Computed values

germanium monosulfide (space group Cmcm) / r²SCAN+rVV10 / formation energy: -0.27 eV/atom; vs measured: GeS (orthorhombic, Pnma): formation enthalpy = -69 kJ/mol
BiCa2F (space group P4/nmm) / r²SCAN+rVV10 / formation energy: -2.23 eV/atom
Zr4Rh7Si6 (space group Im-3m) / r²SCAN / formation energy: -1.07 eV/atom
HgNa2Pb (space group Cmcm) / r²SCAN+rVV10 / formation energy: -0.22 eV/atom
As3Be2PSi2 (space group C2) / r²SCAN / formation energy: -0.33 eV/atom
MnNi2 (space group Immm) / r²SCAN / formation energy: -0.12 eV/atom
BiIrSe (space group P213) / r²SCAN+rVV10 / formation energy: -0.33 eV/atom
AsSbSe3 (space group Pnma) / HSE06+D3 / formation energy: -0.18 eV/atom
Ac3InS6 (space group Cmc21) / r²SCAN+rVV10 / formation energy: -2.12 eV/atom
AlZr3 (space group Pm-3m) / r²SCAN / formation energy: -0.31 eV/atom
GaTi3Zn2 (space group Cmmm) / r²SCAN / formation energy: -0.37 eV/atom
Te4Y3 (space group Cmmm) / r²SCAN / formation energy: -1.68 eV/atom